Calculated properties

Compound & Case & Functional & Remark & Result \\
\hline
bare TiN(100) & MoO2Cl2 adsorbed on a full inhibitor layer of trichloro(propyl)silane (bound by Si(nPr)Cl3 → SiC3H7Cl2* + Cl*; 1.7 per nm²), less one molecule per cell,, 1.78 nm² cell & optB88-vdW//r2SCAN+rVV10 & not checked against measurements; its electronic state is in doubt & molecular adsorption energy (negative if bound) -3.91 eV \\
gas-phase reaction MoO2F2 + NH3 → MoO2F(NH2) + HF & - & r2SCAN-D4//PBE0-D3(BJ) & not checked against measurements; the saddle lies below the separated products; the barrier from the reactants' complex may be much higher & activation enthalpy at 298 K (one step, from separated reactants) 37.1 kJ/mol \\
In-Ga-Zn oxide (amorphous, 1:1:4 metal atomic ratio) & O atom (neighbours Ga at 1.80 Å (which has 4 O), Zn at 1.88 Å (4 O), Zn at 1.96 Å (4 O); 2.3 Å from the defect) at interstitial H (charge 0; as H on metal; nearest metals Zn at 1.8 Å, Zn at 2.1 Å, Ga at 2.4 Å, Zn at 2.4 Å and Zn at 2.9 Å) & LAK on r2SCAN geometries & a learned potential made the glass; this form is never the stable one in HSE06 & net s spin on the atom (in its PAW sphere) 0.007 electrons; net p spin on the atom (in its PAW sphere) 0.104 electrons \\
isolated Al$_{2}$O$_{3}$(-201) slab of 10 cation layers built from the θ phase (C2/m) & bare slab, Miller indices for a 11.8 × 2.9 × 5.6 Å cell & r2SCAN+rVV10 & this method missed its lab check & change from the bulk in the spacing between cation layers 1 and 2 (counted from the surface, mean of both faces) -9.0 %; change from the bulk in the spacing between cation layers 2 and 3 (counted from the surface, mean of both faces) 0.6 %; change from the bulk in the spacing between cation layers 3 and 4 (counted from the surface, mean of both faces) -1.2 %; change from the bulk in the spacing between cation layers 4 and 5 (counted from the surface, mean of both faces) 0.1 %; change from the bulk in the spacing between cation layers 5 and 6 (counted from the surface, mean of both faces) 0.0 % \\
the gas-phase dissociation HfCl2(OH) → HfCl2 + OH & - & r2SCAN-D4//ωB97X-D3(BJ) & not checked against measurements & bond dissociation energy at 0 K 5.82 eV \\
CH3CNC* + O* → CH2CNC* + OH* step on the (10-15) surface of Ru & - & harmonic transition-state theory on rev-vdW-DF2 & this method missed its lab check on barriers & log10 of the forward rate constant in s⁻¹ (200 °C, per site at unit coverages) -3.3; log10 of the forward rate constant in s⁻¹ (300 °C, per site at unit coverages) -0.5; log10 of the forward rate constant in s⁻¹ (400 °C, per site at unit coverages) 1.5; log10 of the backward rate constant in s⁻¹ (300 °C, per site at unit coverages) 2.5 \\
wurtzite AlN in which Be replaces 18.8% of the cations and 6.25% of the N sites are left vacant for charge compensation & 0 GPa, Al$_{39}$Be$_{9}$N$_{45}$ quasirandom supercell, single configuration, one polar domain & r2SCAN+rVV10 & - & clamped-ion piezoelectric constant e33 -0.34 C/m²; internal-strain part of the piezoelectric constant e33 1.72 C/m²; clamped-ion elastic constant C33 431 GPa \\
Cu$_{2}$O(100) model of the Cu native oxide, with 5.6 bridging OH sites per nm² & reaction OH* + BuPO3H2 → O2P(OH)Bu* + H2O (BuPO3H2 = butylphosphonic acid), 1.43 nm² surface unit cell, gas-phase pressure of 10 Pa & transition-state theory on optB88-vdW//r2SCAN+rVV10 & r2SCAN+rVV10 missed its lab check on sticking probabilities & Arrhenius activation energy of the reaction from the adsorbed state (250 °C) 0.43 eV; log10 of the rate constant of the reaction from the adsorbed state in s⁻¹ (250 °C) 8.8; log10 of the reaction probability per collision (250 °C) 0.0 \\
a-InGaZnO$_{4}$ model prepared by cooling at 3 K/ps & Ga atom (bonded to 4 O at 1.79 to 1.88 Å), quenched sample no. 8, free of defects & HSE06 on r2SCAN geometries & such values missed their lab check; a learned potential made the glass; the sign means little, as η is near 1 & quadrupole coupling C_Q of ⁷¹Ga -24.9 MHz \\
CF$_{3}$OCF$_{2}$ + F⁺ dissociation channel of isolated CF$_{3}$OCF$_{3}$⁺ & parent molecule: bis(trifluoromethyl) ether & ωB97M-V//ωB97X-D3(BJ) & not checked against measurements & dissociation energy at 0 K 9.94 eV \\
complex formation in water (C$_{4}$H$_{6}$O$_{6}$ + [Hf(OH)$_{6}$]²⁻ → [Hf(C$_{4}$H$_{3}$O$_{6}$)(OH)$_{3}$(H$_{2}$O)]²⁻ + 2 H$_{2}$O) & ligand, in any protonation state: L-tartrate & ωB97M-V/SMD//B3LYP-D4 with 12 explicit outer waters & not checked against measurements, and ωB97M-V/SMD's mean absolute error on binding constants is 1.8 log units; a structure keeps a stray imaginary mode & log10 of the equilibrium constant at 25 °C 16.6; standard Gibbs energy of reaction at 25 °C -94.9 kJ/mol \\
monolayer HfS$_{2}$ on monolayer H-MoTe$_{2}$ in antiparallel AbA AcB stacking & anion positions in capital letters, lowest plane first, strained to remove the lattice mismatch & HSE06-D3(BJ) on r2SCAN+rVV10 geometries & not checked against measurements; sensitive to the layer spacing, which this method didn't relax & energy relative to AbA BaC stacking 117.48 meV per unit cell \\